DFT results

| crystal | symmetry | system | theory | remark | result |
|---|---|---|---|---|---|
| ordered Mg0.5Zn0.5Ga2O4 | C2/m | v_Ga^{0} (6-fold site), 28-atom cell, chemical potentials of the pure elements | r2SCAN+D3(BJ)-ATM | doubtful: it includes the strain energy of another functional's geometry | formation enthalpy 9.51 eV |
| intermetallic Au2Ag | I4/mmm | B_i^{0}, 27-atom simulation cell, Ag-rich chemical potentials | HSE | doubtful: it includes the strain energy of another functional's geometry | formation enthalpy 2.04 eV |
| hexagonal pentatitanium trisilicide | - | substitutional vanadium on the Ti site (8-fold site), 1/30 substitution | GGA-PBEsol | - | DOS near EF (about ±0.4 eV) 0.692 states/eV per atom |
| D019 Ni3In | - | Na_In, 1/6 substitution | GGA-PBEsol | - | DOS near EF (about ±0.4 eV) 1.183 states/eV per atom; maximum local spin moment 0.287 μB |
| Ag3Au3In2 | C2 | - | GGA-PBEsol | doubtful | DOS near EF (about ±0.4 eV) 0.315 states/eV per atom |
| 3R-ScCuO2 | - | Sr_Sc, 1/7 substitution | GGA-PBEsol | - | net spin magnetisation per cell 1 μB; maximum local spin moment 0.117 μB |
| intermetallic Zr6SnBi2 | P-62m | - | GGA-PBEsol | - | bulk modulus B 112 GPa |
| BaYCo4P4 (barium yttrium cobalt phosphide) | P4/mmm | (101) facet, film 7.0 angstroms in thickness | GGA-PBEsol | - | DOS near EF (about ±0.2 eV) 0.607 states/eV per atom |
| intermetallic LaPtNi2Pd2 | Cmmm | - | r²SCAN | - | average volume per atom 16.7 A^3/atom |
| TaTi5C4Si2 | P-3m1 | v_Ti^{0} (site 3 of 3), cell size N_atoms = 48 | optB88-vdW | - | DOS near EF (about ±0.4 eV) 0.347 states/eV per atom |
| intermetallic MgSc2Pd3 (10-10) | P-3m1 | film 11.9 angstroms in thickness | GGA-PBEsol | - | surface energy per unit area 1.49 J m⁻² |
| intermetallic TiNbMoAl | P4mm | - | GGA-PBEsol | - | ΘD (elastic) 438.8 K |
| Ge4C | R-3m | (11-20) surface, 7.4 Å film | r²SCAN | - | DOS near EF (about ±0.2 eV) 0.325 states/eV per atom |
| MgCdHgS3 (magnesium cadmium mercury sulfide) | - | (010) film, approximately 8 Å in thickness, {100}-oriented with respect to the parent tetragonal axes | HSE | - | computed Eg^dir 2.517 eV |
| YB (yttrium boride) | R-3m | Ga_B, 1/14 substitution | r²SCAN | - | substitutional energy 0.60 eV |
| InAu2SbBi2 | R3m | - | GGA-PBEsol | - | DOS near EF (about ±0.2 eV) 0.399 states/eV per atom |
| Ag7AuGe2Sb | Cm | - | r²SCAN | - | DOS near EF (about ±0.4 eV) 0.307 states/eV per atom; G_VRH 15.48 GPa; Young's modulus (Voigt–Reuss–Hill average) 43.98 GPa; Poisson's ratio (Hill) 0.420; aggregate compressional wave velocity VP 3.338 km/s; shear sound speed (polycrystalline) 1.239 km/s |
| ferroferric oxide | Amm2 | Re_Fe (site 1 of 2), 1/18 substitution | GGA-PBEsol | doubtful: it relaxed to a cell whose proportions differ from the given one's by over 8% | DOS near EF (about ±0.4 eV) 0.621 states/eV per atom; spin polarization P close to the Fermi level -15.00 %; net spin magnetisation per cell 3.125 μB; maximum local spin moment 3.447 μB |
| Cs3ReO4 (cesium rhenium oxide) | I-42m | (100) facet, film 16.8 angstroms in thickness | GGA-PBEsol | - | ionization energy 2.93 eV |
| HfNbTi2C4 (hafnium niobium titanium carbide) | Cm | - | SevenNet-0 (machine-learned potential) | - | average volume per atom 11.1 A^3/atom |
| intermetallic MgPd2Cu | P4/mmm | Pd_Mg^{0}, 32-atom cell, chemical potentials of the pure elements | PET-OMAD-S (machine-learned potential) | doubtful: it relaxed to a cell whose proportions differ from the given one's by over 8% | formation enthalpy 1.62 eV |
| Zn6SSe2Te3 | Cm | S_Te^{0} (site 2 of 3), 24-atom cell, chemical potentials of the pure elements | rMS-RPBEl | doubtful: it includes the strain energy of another functional's geometry | formation enthalpy -0.48 eV |
| Pb5SnS6 | C2/m | (010) surface, 6.2 Å film | r²SCAN | doubtful | work function φ 3.73 eV |
| HfNb5C3N3 | P3m1 | Zr_Hf, 1/4 substitution | GGA-PBEsol | - | DOS near EF (about ±0.4 eV) 0.335 states/eV per atom |